Simulation summary

| crystal | symmetry | case | method | remark | surface energy per unit area [J/m²] |
|---|---|---|---|---|---|
| WMo | Cmmm | (100) surface, 11.0 Å film | PBE | doubtful: it includes the strain energy of another functional's geometry | 3.6 |